DFT results

- IGZO (space group No. 10), Mg(Zn)–H(i) complex, Ga and Zn ordered in rows, charge +1, C1 symmetry, local vibrational mode: the highest of 3, mainly a stretch of O-H: r2SCAN fraction of the mode's kinetic energy localized on the defect's H atom 0.95, fraction of the mode's kinetic energy on one O atom 0.97 Å from the defect H atom 0.05
- amorphous SiO2 with 4.1 OH per nm², reaction O-SiH2(NHtBu)* + H2O → O-SiH2(OH)* + tBuNH2 (co-reactant's ligand exchange; following O-H* + SiH2(NHtBu)2 → O-SiH2(NHtBu)* + tBuNH2; the grafted Si is bonded to one O of the surface), 1.45 nm² cell: HSE06-D3(BJ)//r²SCAN+rVV10 (remark: r2SCAN+rVV10 missed its lab check on barriers; a higher saddle may lie on the way; one patch of a glass that a learned potential made; the by-product is still bonded) reverse barrier from the adsorbed products 0.16 eV
- HfI4 adsorbed on hydroxylated m-HfO2(-111), 2.3 terminal + 2.3 bridging OH nm⁻², coverage 0.76 per nm², intact: r²SCAN+rVV10 (remark: at best metastable, as a reacted form is lower in r2SCAN+rVV10; a bond of the surface opens) surface distortion energy 2.40 eV, energy cost of distorting the adsorbate from its free geometry to its adsorbed geometry 2.28 eV, interaction energy between the distorted adsorbate and distorted surface -7.60 eV, change in nonlocal dispersion energy on adsorption -0.86 eV, change in vibrational zero-point energy (ZPE) due to adsorption 0.02 eV, highest-frequency harmonic mode of the adsorbate 190 1/cm
- bare Ru(0001) substrate, ordered monolayer of the amine C4H11N (R-NH2 → RNH2*, R = butyl), 3.97 molecules per nm², 1 per cell: optB88-vdW on rev-vdW-DF2 geometries (remark: this kind of calculation missed its lab check; such changes were mostly too negative; noisy by about 0.05 eV) work function difference (coated minus uncoated) -2.68 eV